Relaxed structures from a DFT study of an ordered monolayer of the aminosilane C14H16F17NSi (O-H* + R-SiMe2(NMe2) → O-SiMe2R* + HNMe2, R = 1H,1H,2H,2H-perfluorodecyl) on Si(111), with one OH on each top Si atom

They can include metastable forms, forms that only their symmetry keeps from distorting, and reference structures, such as a clean host or a free molecule. Many lattices were held, and may come from another functional. Learned potentials proposed many of the starting structures, and made any amorphous part.

A slab (24 C, 34 F, 28 H, 5 O and 32 Si atoms), relaxed in rev-vdW-DF2 with the first 15 atoms held:
123
Lattice="-7.6874 6.6574 0 -5.7655 -3.3287 0 0 0 48" pbc="T T F"
H -3.844 -2.219 1
H -9.609 1.11 1
H -5.766 1.11 1
H -1.922 1.11 1
H -7.688 4.439 1
Si -3.844 -2.219 2.495
Si -9.609 1.11 2.495
Si -5.766 1.11 2.495
Si -1.922 1.11 2.495
Si -7.687 4.438 2.495
Si -7.687 0 3.28
Si -3.844 0 3.28
Si 0 0 3.28
Si -9.609 3.329 3.28
Si -5.766 3.329 3.28
Si -7.706 0.03 5.627
Si -3.832 0.005 5.633
Si -5.765 3.329 5.642
Si -7.697 6.627 5.611
Si -9.604 3.334 5.671
Si -5.784 -1.127 6.293
Si -11.543 2.216 6.44
Si -3.837 2.225 6.436
Si -1.921 -1.097 6.479
Si -7.667 2.235 6.499
Si -5.796 -1.189 8.595
Si -11.577 2.199 8.806
Si -3.831 2.223 8.804
Si -1.937 -1.075 8.866
Si -7.638 2.214 8.899
Si -3.896 -2.218 9.487
Si -5.686 0.948 9.476
Si -9.622 1.131 9.531
Si -1.902 1.176 9.657
Si -7.737 4.457 9.717
O -5.405 0.354 11.049
O -4.111 -2.184 11.154
O -9.662 1.151 11.22
O -1.806 1.427 11.293
H -4.561 -1.345 11.418
O -7.907 4.568 11.383
H -10.072 1.942 11.62
H -5.563 0.977 11.787
H -5.705 2.678 11.865
H -7.277 1.827 12.179
C -6.506 2.492 12.603
H -11.601 2.865 12.558
H -2.587 -1.048 12.769
Si -2.077 1.393 12.935
H -3.984 3.015 12.947
Si -7.253 4.173 12.873
H -4.024 -0.065 13.093
C -2.961 -0.188 13.341
C -11.72 2.107 13.351
H -10.766 1.593 13.545
H -6.072 2.052 13.514
H -5.443 -2.42 13.56
C -8.881 -0.517 13.577
H -8.301 0.417 13.642
H -5.874 -0.712 13.669
H -9.483 3.52 13.721
C -6.23 -1.731 13.898
C -8.6 3.984 14.191
H -11.977 2.639 14.277
H -2.917 -0.414 14.416
H -8.935 4.974 14.526
H -3.474 2.553 14.59
H -7.997 2.1 15.189
C -6.442 -1.853 15.421
C -8.249 3.143 15.44
F -5.889 3.529 15.512
H -0.906 0.439 15.714
F -4.102 -2.129 15.766
H -7.278 -1.224 15.772
F -4.945 -0.077 15.953
H -9.116 3.11 16.124
C -5.213 -1.416 16.196
C -7.082 3.73 16.206
F -7.245 5.094 16.328
F -6.828 1.795 17.54
C -6.849 3.161 17.632
C -5.309 -1.602 17.747
F -4.465 2.983 17.74
F -5.611 -2.913 17.991
F -11.126 1.651 18.116
F -10.633 4.757 18.058
F -6.348 -0.836 18.21
C -5.517 3.638 18.323
F -3.807 0.126 18.368
F -7.911 3.528 18.413
C -4.021 -1.209 18.555
C -5.471 3.371 19.867
F -9.218 1.337 19.955
C -4.072 -1.493 20.1
F -5.882 2.089 20.094
F -3.287 2.462 20.147
F -2.077 -0.174 20.329
F -12.158 3.878 20.312
C -9.799 0.222 20.489
F -6.335 4.229 20.482
F -9.578 4.276 20.494
F -4.981 -0.648 20.671
C -2.674 -1.306 20.804
C -9.804 0.369 22.051
F -7.659 1.393 22.211
C -2.756 -1.209 22.366
F -7.742 -0.814 22.423
F -10.393 1.558 22.375
F -8.129 6.086 22.422
F -4.783 2.675 22.573
F -3.3 -0.004 22.707
C -8.385 0.353 22.715
F -11.259 4.454 22.826
F -8.647 4.01 23.01
C -9.048 5.311 23.07
C -8.387 0.49 24.275
C -9.037 5.732 24.575
F -1.494 0.409 24.709
F -7.102 0.49 24.699
F -8.972 1.64 24.672
F -3.267 2.779 24.847
F -7.852 5.373 25.117
F -10.032 5.109 25.249

A slab (24 C, 34 F, 28 H, 5 O and 32 Si atoms), relaxed in rev-vdW-DF2 with the first 15 atoms held:
123
Lattice="-7.6874 6.6574 0 -5.7655 -3.3287 0 0 0 48" pbc="T T F"
H -3.844 -2.219 1
H -9.609 1.11 1
H -5.766 1.11 1
H -1.922 1.11 1
H -7.688 4.439 1
Si -3.844 -2.219 2.495
Si -9.609 1.11 2.495
Si -5.766 1.11 2.495
Si -1.922 1.11 2.495
Si -7.687 4.438 2.495
Si -7.687 0 3.28
Si -3.844 0 3.28
Si 0 0 3.28
Si -9.609 3.329 3.28
Si -5.766 3.329 3.28
Si -7.701 0.018 5.624
Si -3.816 -0.012 5.619
Si -5.789 3.338 5.626
Si -7.693 6.638 5.633
Si -9.603 3.329 5.684
Si -5.764 -1.104 6.317
Si -3.869 2.215 6.354
Si -1.911 -1.103 6.513
Si -11.541 2.214 6.464
Si -7.666 2.212 6.496
Si -5.76 -1.125 8.628
Si -3.9 2.199 8.683
Si -11.575 2.183 8.843
Si -1.929 -1.08 8.919
Si -7.629 2.167 8.893
Si -3.903 -2.231 9.513
Si -9.618 1.068 9.494
Si -1.937 1.243 9.491
Si -5.669 0.978 9.65
Si -7.724 4.381 9.713
O -7.71 -1.599 11.104
O -4.145 -2.234 11.184
O -9.607 0.829 11.172
H -8.351 -0.882 11.305
O -5.327 0.624 11.256
O -7.767 4.215 11.37
H -4.587 -1.409 11.475
H -9.611 1.625 11.74
H -2.419 -0.463 12.407
H -0.82 0.278 12.461
H -7.481 2.064 12.553
H -10.497 3.349 12.67
C -1.462 -0.464 12.948
Si -5.425 0.814 12.933
H -4.21 2.945 12.86
Si -8.349 4.53 12.907
H -5.821 -1.574 13.203
H -7.841 0.455 13.222
C -7.167 1.321 13.298
H -3.126 1.606 13.322
C -9.7 3.337 13.435
C -4.129 2.035 13.467
H -4.158 -1.236 13.688
H -9.42 2.307 13.689
H -6.084 3.858 13.713
C -5.193 -0.87 13.771
H -12.165 2.255 13.869
H -1.656 -0.145 13.987
C -6.841 4.585 14.038
H -7.276 1.748 14.305
H -10.159 3.764 14.346
H -4.238 2.304 14.525
C -5.648 -1.007 15.244
H -6.715 -0.759 15.374
C -7.142 4.404 15.532
H -5.517 -2.052 15.567
F -3.53 -0.073 15.796
H -7.4 3.359 15.772
H -7.993 5.025 15.864
F -10.563 0.832 15.998
F -5.338 1.177 16.147
C -4.861 -0.123 16.194
F -11.479 2.835 16.228
C -5.955 4.809 16.391
C -4.87 -0.537 17.709
F -4.858 -1.9 17.802
C -6.162 4.514 17.908
F -6.358 3.163 18.031
F -2.526 -0.672 18.115
F -3.481 1.338 18.202
F -6.029 -0.085 18.282
F -7.311 5.154 18.301
C -3.642 0.017 18.512
F -9.679 0.819 18.631
F -10.433 2.908 18.63
C -10.769 1.608 18.878
C -3.761 -0.117 20.071
F -1.714 1.09 20.262
F -4.29 -1.339 20.369
C -11.142 1.482 20.398
F -4.6 0.855 20.533
F -5.935 3.585 20.616
F -9.337 5.545 20.57
F -12.062 2.446 20.694
C -2.375 0.021 20.798
F -9.145 2.69 20.951
F -9.18 0.508 21.349
C -9.922 1.652 21.376
F -5.904 -2.635 22.426
C -2.48 0.224 22.35
F -2.914 1.491 22.603
F -3.393 -0.659 22.851
C -10.366 1.938 22.856
F -10.8 3.23 22.936
C -1.118 0.017 23.095
F -8.501 5.347 23.106
F -5.635 4.433 23.174
F -8.076 2.3 23.463
C -9.235 1.738 23.919
F -9.038 0.404 24.108
F -6.837 -1.457 24.624
C -1.099 0.524 24.576
F -5.751 -3.279 25.18
F -2.183 0.08 25.251
C -9.546 2.361 25.321
F -9.524 3.709 25.279
F -10.758 1.953 25.76
F -8.602 1.945 26.195

A slab (24 C, 34 F, 28 H, 5 O and 32 Si atoms), relaxed in rev-vdW-DF2 with the first 15 atoms held:
123
Lattice="-7.6874 6.6574 0 -5.7655 -3.3287 0 0 0 48" pbc="T T F"
H -3.844 -2.219 1
H -9.609 1.11 1
H -5.766 1.11 1
H -1.922 1.11 1
H -7.688 4.439 1
Si -3.844 -2.219 2.495
Si -9.609 1.11 2.495
Si -5.766 1.11 2.495
Si -1.922 1.11 2.495
Si -7.687 4.438 2.495
Si -7.687 0 3.28
Si -3.844 0 3.28
Si 0 0 3.28
Si -9.609 3.329 3.28
Si -5.766 3.329 3.28
Si -7.687 -0.009 5.624
Si -0.034 0.011 5.637
Si -5.737 3.308 5.621
Si -9.62 3.36 5.624
Si -3.829 -0.014 5.679
Si -11.55 2.216 6.323
Si -7.695 2.229 6.33
Si -5.779 -1.102 6.466
Si -3.812 2.211 6.476
Si -9.59 5.54 6.546
Si -11.545 2.201 8.637
Si -7.677 2.214 8.648
Si -5.797 -1.119 8.844
Si -3.786 2.212 8.861
Si -9.551 5.488 8.975
Si -5.78 1.148 9.483
Si -9.61 1.181 9.452
Si -11.568 4.369 9.516
Si -7.543 4.339 9.627
Si -1.905 1.054 9.775
O -5.961 1.35 11.145
O -9.687 1.563 11.096
O -11.82 4.068 11.151
O -7.053 4.054 11.233
H -6.328 2.242 11.345
O -1.928 0.92 11.441
H -10.604 1.568 11.442
H -4.315 -1.811 11.714
H -5.598 -0.379 12.235
H -9.729 3.638 12.206
H -9.625 5.405 12.383
H -9.138 0.238 12.541
H -4.238 2.037 12.776
C -9.335 4.447 12.837
Si -7.502 4.181 12.866
Si -7.626 -1.698 12.969
C -5.949 -0.887 13.142
C -3.399 2.652 13.145
H -12.158 3.074 13.154
H -5.247 -1.672 13.47
H -7.969 1.839 13.474
H -6.23 2.124 13.611
H -11.109 1.741 13.685
C -6.384 5.442 13.681
C -7.215 2.57 13.81
H -9.801 4.352 13.827
H -5.979 -0.133 13.941
H -3.585 2.917 14.196
H -3.722 -0.618 14.417
H -1.128 -0.314 14.401
C -1.842 0.514 14.499
H -6.659 5.612 14.736
C -3.162 0.034 15.101
H -7.145 -2.12 15.224
H -3.818 0.888 15.344
C -7.359 2.843 15.33
F -9.286 1.483 15.572
H -7.999 3.713 15.552
F -7.297 0.504 15.786
H -6.379 3.048 15.793
C -7.993 1.673 16.047
F -10.048 4.671 16.085
F -5.197 -1.457 16.319
C -2.934 -0.748 16.38
C -4.225 -1.038 17.197
F -2.056 -0.096 17.212
C -8.087 1.812 17.599
F -11.825 3.3 17.699
F -8.726 -0.491 17.785
F -4.638 0.137 17.763
F -8.574 3.055 17.894
F -10.307 1.054 17.969
F -6.819 1.725 18.105
C -4.081 -2.131 18.308
C -9.015 0.749 18.291
F -6.39 -1.846 18.81
F -10.558 4.669 18.916
C -5.19 -2.079 19.412
F -7.868 5.642 19.5
C -8.882 0.678 19.855
F -3.881 1.767 20.11
F -7.627 0.244 20.154
C -12.98 3.252 20.247
F -5.413 3.371 20.157
F -4.908 -1.047 20.262
F -9.05 1.934 20.37
F -11.716 2.812 20.515
C -4.149 3.037 20.54
F -1.369 0.895 21.41
C -0.283 0.093 21.608
F -9.638 5.042 21.618
F -7.544 4.416 22.002
F -6.087 1.684 22.126
C -4.115 3.053 22.113
C -8.471 5.395 22.225
F -5.21 -2.626 22.499
F -10.456 0.886 22.546
F -8.59 -0.306 22.554
F -4.142 0.708 22.565
C -4.881 1.839 22.748
C -8.731 5.453 23.765
F -1.808 -0.131 24.075
F -9.384 4.329 24.14
C -5.162 1.971 24.28
F -6.074 2.935 24.526
F -7.571 5.526 24.451
F -5.649 0.792 24.73
F -4.023 2.257 24.952

A slab (10 H, 5 O and 30 Si atoms), relaxed in rev-vdW-DF2 with the first 15 atoms held:
45
Lattice="-7.6874 6.6574 0 -5.7655 -3.3287 0 0 0 48" pbc="T T F"
H -3.844 -2.219 1
H -9.609 1.11 1
H -5.766 1.11 1
H -1.922 1.11 1
H -7.688 4.439 1
Si -3.844 -2.219 2.495
Si -9.609 1.11 2.495
Si -5.766 1.11 2.495
Si -1.922 1.11 2.495
Si -7.687 4.438 2.495
Si -7.687 0 3.28
Si -3.844 0 3.28
Si 0 0 3.28
Si -9.609 3.329 3.28
Si -5.766 3.329 3.28
Si -7.69 0.001 5.637
Si -3.844 0.001 5.636
Si -0.002 -0.001 5.635
Si -9.609 3.33 5.636
Si -5.768 3.328 5.635
Si -5.765 -1.11 6.426
Si -1.923 -1.108 6.431
Si -11.531 2.22 6.424
Si -7.688 2.219 6.432
Si -3.845 2.22 6.429
Si -5.765 -1.141 8.787
Si -11.537 2.187 8.783
Si -7.693 2.187 8.794
Si -3.846 2.19 8.791
Si -9.612 5.519 8.794
Si -9.618 1.074 9.569
Si -5.767 1.071 9.57
Si -1.922 1.077 9.572
Si -11.53 4.397 9.567
Si -7.688 4.401 9.57
O -11.523 4.242 11.249
O -5.764 0.935 11.252
O -9.629 0.953 11.253
O -1.921 0.962 11.257
O -7.685 4.282 11.254
H -7.681 -1.516 11.736
H -9.672 1.799 11.739
H -5.78 1.779 11.743
H -7.659 5.129 11.74
H -3.828 -1.58 11.753

A slab (12 C, 17 F, 15 H, 3 O and 19 Si atoms), relaxed in rev-vdW-DF2 with the first 9 atoms held:
66
Lattice="-5.7655 3.3287 0 -5.7655 -3.3287 0 0 0 48" pbc="T T F"
H -3.844 -2.219 1
H -5.766 1.11 1
H -1.922 1.11 1
Si -3.844 -2.219 2.495
Si -5.766 1.11 2.495
Si -1.922 1.11 2.495
Si -7.687 0 3.28
Si -3.844 0 3.28
Si 0 0 3.28
Si -5.769 -3.305 5.632
Si -7.66 -0.014 5.642
Si -3.861 -0.01 5.634
Si -9.613 -1.104 6.369
Si -1.925 -1.11 6.384
Si -5.75 -1.116 6.532
Si -9.613 -1.1 8.701
Si -7.69 2.215 8.723
Si -5.737 -1.123 8.957
Si -1.981 1.089 9.531
Si -9.518 1.054 9.633
Si -5.762 1.172 9.553
O -2.26 0.965 11.194
O -5.747 1.455 11.221
O -9.153 0.823 11.253
H -8.484 -1.59 11.579
H -6.633 1.546 11.626
H -6.148 -2.035 12.431
H -5.393 -0.421 12.557
Si -9.508 1.084 12.874
C -5.412 -1.434 12.989
H -2.142 -0.335 13.13
H -4.394 2.025 13.153
C -2.338 -1.281 13.656
C -9.553 -0.595 13.743
H -7.178 1.444 13.679
H -8.526 -1.002 13.813
H -5.755 -1.355 14.033
H -2.581 -1.041 14.705
H -11.199 -0.124 15.103
C -10.151 -0.458 15.155
F -4.97 0.561 15.156
H -9.602 0.276 15.772
C -4.361 1.558 15.907
F -3.06 1.151 16.132
F -6.303 2.218 17.114
F -6.487 -0.356 17.279
C -5.096 1.584 17.28
F -4.323 -0.654 17.679
C -5.388 0.172 17.903
F -4.34 2.32 18.153
F -5.901 -2.164 19.348
C -5.662 0.215 19.446
F -7.728 -0.947 19.7
F -6.436 1.304 19.725
C -6.398 -1.063 19.985
F -4.466 0.343 20.092
F -1.746 0.04 21.291
C -6.233 -1.273 21.531
F -4.988 -1.783 21.769
C -7.303 -2.242 22.144
F -6.341 -0.064 22.158
F -8.473 -1.561 22.303
F -5.913 2.91 23.404
C -1.141 0.486 23.532
F -2.218 -0.132 24.065
F -6.506 -1.861 24.373

A slab (12 C, 17 F, 15 H, 3 O and 19 Si atoms), relaxed in rev-vdW-DF2 with the first 9 atoms held:
66
Lattice="-5.7655 3.3287 0 -5.7655 -3.3287 0 0 0 48" pbc="T T F"
H -3.844 -2.219 1
H -5.766 1.11 1
H -1.922 1.11 1
Si -3.844 -2.219 2.495
Si -5.766 1.11 2.495
Si -1.922 1.11 2.495
Si -7.687 0 3.28
Si -3.844 0 3.28
Si 0 0 3.28
Si -7.688 0.003 5.627
Si -3.845 0 5.644
Si -5.759 3.322 5.635
Si -9.595 -1.106 6.44
Si -5.779 -1.117 6.419
Si -7.682 2.217 6.427
Si -9.587 -1.122 8.808
Si -5.797 -1.148 8.776
Si -7.678 2.197 8.788
Si -3.857 -2.216 9.544
Si -5.74 1.069 9.529
Si -1.934 1.058 9.641
O -3.938 -2.163 11.236
O -5.613 0.91 11.207
O -1.995 0.914 11.29
H -4.22 -1.288 11.574
H -5.581 1.744 11.717
H -11.023 0.17 12.849
H -8.297 0.064 12.938
Si -1.846 1.029 12.945
H -6.535 -0.086 13.136
H -3.351 -0.831 13.433
C -7.501 -0.512 13.439
H -4.291 0.678 13.444
C -0.374 -0.007 13.488
H -6.417 2.253 13.47
C -3.344 0.221 13.769
H -5.836 -3.101 14.52
H -7.608 -0.395 14.529
C -3.242 0.256 15.31
F -9.319 1.24 15.415
F -5.365 -0.804 15.609
H -2.2 0.149 15.662
H -3.626 1.204 15.719
C -4.018 -0.887 15.929
F -10.667 0.135 17.307
C -3.933 -0.997 17.478
F -2.632 -1.278 17.809
F -4.26 0.218 18.019
C -4.873 -2.089 18.115
F -6.14 -1.579 18.189
F -9.088 -0.009 19.43
F -6.119 2.416 19.429
C -4.434 -2.551 19.548
F -4.122 -1.445 20.284
C -11.31 -0.038 20.306
F -6.498 -2.497 20.754
F -4.312 1.39 21.057
C -5.003 2.47 21.527
F -7.184 1.492 21.746
F -9.915 -0.071 22.247
C -6.135 1.959 22.486
F -5.489 -0.341 22.775
F -0.799 -0.328 23.253
C -5.694 0.809 23.45
F -4.557 1.149 24.101
F -6.673 0.604 24.359

A slab (12 C, 17 F, 15 H, 3 O and 19 Si atoms), relaxed in rev-vdW-DF2 with the first 9 atoms held:
66
Lattice="-5.7655 3.3287 0 -5.7655 -3.3287 0 0 0 48" pbc="T T F"
H -3.844 -2.219 1
H -5.766 1.11 1
H -1.922 1.11 1
Si -3.844 -2.219 2.495
Si -5.766 1.11 2.495
Si -1.922 1.11 2.495
Si -7.687 0 3.28
Si -3.844 0 3.28
Si 0 0 3.28
Si -5.753 -3.313 5.629
Si -7.691 -0.013 5.637
Si -3.853 0.006 5.642
Si -7.673 2.22 6.367
Si -5.769 -1.105 6.463
Si -3.855 2.223 6.458
Si -7.65 2.193 8.699
Si -5.765 -1.122 8.843
Si -3.863 2.206 8.837
Si -1.939 1.05 9.535
Si -9.554 1.128 9.539
Si -5.791 1.093 9.649
O -2.06 0.801 11.212
O -9.347 1.21 11.213
O -5.92 1.096 11.297
H -3.102 -1.311 11.499
H -8.176 -1.765 11.714
H -9.886 -0.38 12.695
Si -5.702 1.049 12.948
H -6.332 -1.358 13.047
H -4.586 -1.177 13.276
H -1.712 -0.583 13.307
H -3.279 1.487 13.345
C -4.2 2.088 13.38
C -5.559 -0.729 13.519
H -8.075 1.103 13.663
C -7.221 1.791 13.799
H -10.019 -0.847 14.409
H -5.688 -0.791 14.614
C -6.965 2.031 15.297
F -2.957 0.307 15.38
H -6.179 2.789 15.44
H -6.631 1.115 15.816
F -3.425 -1.772 16.017
C -2.434 -0.807 16.023
C -2.19 -0.386 17.507
F -1.014 0.32 17.568
F -3.159 1.788 17.645
F -4.536 0.048 17.749
C -3.31 0.518 18.132
F -7.817 1.807 18.26
F -5.165 2.033 19.592
C -3.272 0.58 19.702
F -8.963 -0.406 20.129
F -1.971 0.616 20.111
F -3.859 -0.55 20.195
C -4.008 1.835 20.29
F -5.374 -2.78 21.641
C -4.37 1.703 21.812
F -5.474 0.908 21.931
C -10.426 -0.243 22.496
F -3.331 1.11 22.47
F -9.239 0.366 22.778
F -6.755 2.637 23.591
C -5.473 2.988 23.828
F -5.465 -2.462 24.435
F -4.911 2.079 24.658

A slab (24 C, 34 F, 32 H, 7 O and 44 Si atoms), relaxed in rev-vdW-DF2 with the first 21 atoms held:
141
Lattice="-9.6092 9.9862 0 -5.7655 -3.3287 0 0 0 48" pbc="T T F"
H -3.844 -2.219 1
H -9.609 1.11 1
H -5.766 1.11 1
H -1.922 1.11 1
H -11.531 4.439 1
H -7.688 4.439 1
H -9.609 7.768 1
Si -3.844 -2.219 2.495
Si -9.609 1.11 2.495
Si -5.766 1.11 2.495
Si -1.922 1.11 2.495
Si -11.531 4.438 2.495
Si -7.687 4.438 2.495
Si -9.609 7.767 2.495
Si -7.687 0 3.28
Si -3.844 0 3.28
Si 0 0 3.28
Si -9.609 3.329 3.28
Si -5.766 3.329 3.28
Si -11.531 6.657 3.28
Si -7.687 6.657 3.28
Si -7.691 0.009 5.644
Si -3.819 -0.004 5.644
Si -0.011 -0.007 5.639
Si -9.603 3.308 5.625
Si -5.769 3.32 5.648
Si -11.539 6.686 5.626
Si -7.668 6.665 5.624
Si -9.615 5.549 6.317
Si -5.759 -1.106 6.389
Si -3.845 2.214 6.441
Si -5.763 5.544 6.437
Si -13.452 5.563 6.409
Si -7.694 2.222 6.482
Si -11.524 8.878 6.521
Si -9.613 5.525 8.628
Si -5.747 -1.122 8.729
Si -3.836 2.191 8.805
Si -5.767 5.549 8.803
Si -13.441 5.578 8.761
Si -7.709 2.208 8.872
Si -11.496 8.852 8.938
Si -11.518 4.476 9.506
Si -7.735 4.473 9.528
Si -9.517 7.678 9.529
Si -3.872 -2.213 9.636
Si -9.652 1.067 9.624
Si -5.771 1.066 9.565
Si -1.879 1.131 9.599
O -5.806 0.819 11.241
O -11.535 4.643 11.185
O -7.937 4.61 11.202
O -9.218 7.273 11.155
O -4.07 -2.228 11.278
O -9.758 0.935 11.268
O -1.769 1.238 11.281
H -8.208 5.523 11.466
H -7.062 -1.288 11.586
H -10.665 4.603 11.625
H -5.802 1.622 11.799
H -8.939 7.99 11.76
H -1.681 -0.882 12.646
H -9.311 3.352 12.628
H -6.538 3.653 12.758
Si -9.902 1.009 12.918
H -13.089 5.214 12.873
H -10.834 7.379 12.867
Si -13.298 7.682 12.893
H -10.984 3.206 13.248
C -11.523 8.171 13.189
H -7.483 0.647 13.396
H -2.634 2.441 13.398
C -9.949 2.841 13.373
C -5.71 3.473 13.464
C -13.637 5.942 13.496
H -8.952 9.041 13.499
H -5.802 -1.097 13.55
H -5.55 2.389 13.611
H -4.364 -0.073 13.696
C -8.431 0.174 13.695
C -4.751 -1.089 13.88
F -8.627 5.323 14.071
H -11.353 8.351 14.265
H -6.027 3.866 14.445
H -13.28 5.802 14.529
H -8.494 0.207 14.794
C -9.435 3.177 14.778
H -8.411 2.8 14.93
F -10.688 5.198 14.895
C -9.413 4.674 15.016
C -4.681 -1.468 15.369
H -5.303 -2.36 15.555
H -10.068 2.734 15.566
H -3.658 -1.74 15.688
F -3.486 1.106 15.687
F -6.28 0.253 15.872
F -7.356 6.894 16.044
F -9.533 7.339 15.967
C -5.182 -0.435 16.363
C -8.863 5.081 16.413
F -5.2 2.764 16.635
F -7.688 4.405 16.632
C -8.571 6.609 16.608
C -4.137 0.634 16.8
F -13.977 5.956 17.283
F -9.773 4.677 17.352
F -5.584 -1.078 17.52
F -3.203 0.023 17.593
C -4.745 1.865 17.566
F -8.288 -0.654 17.846
F -9.644 1.548 17.832
C -8.54 7.061 18.109
F -5.797 1.463 18.33
F -12.28 4.967 18.318
C -13.632 5.134 18.323
C -3.719 2.595 18.496
F -9.825 7.116 18.568
F -7.844 6.138 18.833
C -4.152 4.051 18.891
F -12.639 7.65 18.963
F -5.494 4.078 19.128
F -8.248 3.299 19.367
F -9.535 9.691 19.506
F -3.567 1.855 19.634
C -14.049 5.839 19.66
F -10.405 3.304 19.925
C -13.06 6.985 20.079
F -7.884 0.831 20.154
C -9.177 1.265 20.168
C -9.166 2.827 20.255
F -4.97 -1.168 20.422
F -11.979 6.425 20.691
F -8.315 8.238 20.659
C -4.06 -1.939 21.051
F -4.035 4.09 21.273
F -3.066 -1.146 21.508
F -8.642 4.749 21.539
C -8.799 3.411 21.656
F -4.649 -2.553 22.103
F -7.641 2.873 22.103
F -9.776 3.171 22.556

A slab (24 C, 34 F, 32 H, 7 O and 44 Si atoms), relaxed in rev-vdW-DF2 with the first 21 atoms held:
141
Lattice="-9.6092 9.9862 0 -5.7655 -3.3287 0 0 0 48" pbc="T T F"
H -3.844 -2.219 1
H -9.609 1.11 1
H -5.766 1.11 1
H -1.922 1.11 1
H -11.531 4.439 1
H -7.688 4.439 1
H -9.609 7.768 1
Si -3.844 -2.219 2.495
Si -9.609 1.11 2.495
Si -5.766 1.11 2.495
Si -1.922 1.11 2.495
Si -11.531 4.438 2.495
Si -7.687 4.438 2.495
Si -9.609 7.767 2.495
Si -7.687 0 3.28
Si -3.844 0 3.28
Si 0 0 3.28
Si -9.609 3.329 3.28
Si -5.766 3.329 3.28
Si -11.531 6.657 3.28
Si -7.687 6.657 3.28
Si -5.741 -3.311 5.645
Si -9.588 3.333 5.626
Si -5.766 3.308 5.628
Si -11.524 6.648 5.624
Si -7.689 6.682 5.624
Si -7.687 -0.012 5.653
Si -3.857 0.004 5.655
Si -5.767 5.547 6.329
Si -7.689 2.208 6.445
Si -9.598 5.558 6.415
Si -11.516 8.875 6.364
Si -5.776 -1.106 6.504
Si -3.853 2.225 6.475
Si -13.437 5.562 6.473
Si -5.778 5.526 8.647
Si -11.499 8.835 8.693
Si -7.709 2.208 8.813
Si -9.594 5.571 8.771
Si -5.784 -1.128 8.907
Si -3.881 2.213 8.862
Si -13.407 5.549 8.859
Si -11.464 4.367 9.511
Si -7.679 4.457 9.517
Si -1.979 1.013 9.553
Si -9.677 1.14 9.565
Si -13.399 7.79 9.596
Si -9.581 7.784 9.592
Si -5.817 1.112 9.681
O -2.165 0.597 11.191
O -9.895 1.248 11.244
O -11.254 4.01 11.154
O -7.679 4.563 11.199
O -9.56 7.823 11.235
O -5.853 1.198 11.34
O -13.2 7.9 11.273
H -3.105 -1.262 11.513
H -10.172 2.151 11.523
H -6.83 4.333 11.626
H -2.29 1.328 11.828
H -11.153 4.759 11.774
H -8.368 -0.156 12.544
H -7.318 6.554 12.607
Si -6.237 1.05 12.949
H -11.644 6.651 12.926
Si -9.439 7.774 12.888
H -14.818 6.865 12.983
H -7.054 -1.285 13.15
C -7.517 -0.288 13.237
H -4.205 -0.246 13.167
H -7.842 2.943 13.16
H -10.279 5.495 13.236
H -12.842 4.784 13.417
C -10.684 6.502 13.449
C -7.714 7.213 13.393
H -1.127 -0.163 13.475
H -6.164 3.475 13.529
C -6.891 2.654 13.636
C -9.691 9.499 13.557
C -4.638 0.543 13.807
H -3.937 1.394 13.784
F -11.197 2.44 14.167
H -7.921 -0.211 14.261
H -10.882 6.533 14.528
H -9.396 9.554 14.619
H -7.085 2.526 14.715
H -8.096 5.5 14.707
F -3.02 -1.549 14.786
C -7.636 6.501 14.753
C -4.753 0.003 15.244
C -6.189 6.35 15.18
H -5.49 -0.815 15.313
F -11.402 4.265 15.416
F -2.445 0.435 15.632
H -8.146 7.06 15.558
C -3.411 -0.556 15.676
F -9.785 0.918 15.826
H -5.052 0.784 15.964
F -6.644 4.329 16.366
C -5.949 5.506 16.469
F -9.468 2.971 16.623
F -11.995 6.632 16.739
F -10.622 8.386 16.654
C -10.211 1.834 16.756
C -3.331 -1.195 17.098
F -4.464 -1.935 17.318
C -11.702 7.845 17.3
F -6.454 6.203 17.535
F -8.374 -0.505 17.631
F -7.596 1.567 17.812
F -9.464 6.322 17.85
F -3.284 -0.189 18.026
C -9.935 1.227 18.173
C -8.478 0.662 18.335
F -5.056 3.54 18.396
C -11.282 7.591 18.785
C -10.296 6.367 18.936
F -11.028 5.217 18.971
F -5.828 0.028 19.091
F -10.126 2.196 19.112
F -10.674 8.715 19.263
F -8.236 4.494 19.449
F -12.401 7.341 19.526
F -7.032 -1.761 19.632
C -8.072 0.38 19.824
C -6.763 -0.467 19.958
F -8.439 7.385 20.032
C -9.406 6.439 20.223
F -3.325 3.038 20.439
F -7.879 1.573 20.459
C -8.713 5.081 20.588
F -6.459 5.82 20.991
F -9.633 4.258 21.163
F -10.193 6.816 21.274
F -5.119 -1.368 21.41
C -6.12 -0.459 21.383
C -7.512 5.219 21.581
F -5.606 0.753 21.679
F -7.134 3.984 21.981
F -7.038 -0.791 22.318
F -7.881 5.936 22.667
